DFT results

r2SCAN gives ZrAl3 in I4/mmm (D023 structure, in tension along [110], other stresses relaxed) a smallest Christoffel matrix eigenvalue ρv² over all directions at 15% tensile strain of 17.0 GPa.

r2SCAN predicts that AlAs in F-43m (in shear on (110) along [001], other stresses relaxed) has a lowest Christoffel eigenvalue ρv² over all propagation directions at 28% shear strain of 1.6 GPa.

PBEsol gives cubic AlNi₃ in Pm-3m, no. 221 (L12 structure, in shear on (111) along [-1-12], other stresses relaxed) a lowest Christoffel eigenvalue ρv² over all propagation directions at 14% shear strain of 0.3 GPa.

r2SCAN gives orthorhombic Si₂Ti in Fddd, no. 70 (C54 structure, axes b < a < c, in uniaxial strain normal to (010), lateral lattice held) (remark: past the first instability in r2SCAN) a smallest Christoffel matrix eigenvalue ρv² over all directions at 18% tensile strain of 15.5 GPa.

PBEsol predicts that cubic Fe in Im-3m, no. 229 (in shear on (112) along [11-1], other stresses relaxed) (remark: past the first instability in PBEsol) has a lowest Christoffel eigenvalue ρv² over all propagation directions at 24.5% shear strain of -1.1 GPa, a lowest Christoffel eigenvalue ρv² over all propagation directions at 28% shear strain of -13.4 GPa and a lowest Christoffel eigenvalue ρv² over all propagation directions at 31.5% shear strain of -24.5 GPa.

r2SCAN gives ZnS in P63mc (wurtzite structure, in tension along [2-1-10], other stresses relaxed) a smallest Christoffel matrix eigenvalue ρv² over all directions at 22.5% tensile strain of 5.5 GPa.

r2SCAN predicts that cubic Mo₃Si in Pm-3n, no. 223 (Cr3Si-type structure, in shear on (001) along [110], other stresses relaxed) has a lowest Christoffel eigenvalue ρv² over all propagation directions at 24.5% shear strain of 31.5 GPa.

r2SCAN predicts that tetragonal Al₃Ta in I4/mmm, no. 139 (D022 structure, in shear on (110) along [1-10], other stresses relaxed) has a lowest Christoffel eigenvalue ρv² over all propagation directions at 10.5% shear strain of 64.7 GPa and a lowest Christoffel eigenvalue ρv² over all propagation directions at 14% shear strain of 44.8 GPa.

r2SCAN predicts that hexagonal Al₃Ir in P6₃/mmc, no. 194 (Na3As-type structure, in tension along [2-1-10], other stresses relaxed) (remark: past the first instability in r2SCAN) has a smallest Christoffel matrix eigenvalue ρv² over all directions at 5% tensile strain of 31.0 GPa, a smallest Christoffel matrix eigenvalue ρv² over all directions at 10% tensile strain of -10.6 GPa and a smallest Christoffel matrix eigenvalue ρv² over all directions at 17.5% tensile strain of -1674.6 GPa.

r2SCAN predicts that tetragonal Al₃Nb in I4/mmm, no. 139 (D022 structure, in tension along [111], other stresses relaxed) has a smallest Christoffel matrix eigenvalue ρv² over all directions at 10% tensile strain of 43.6 GPa and a smallest Christoffel matrix eigenvalue ρv² over all directions at 12.5% tensile strain of 33.8 GPa.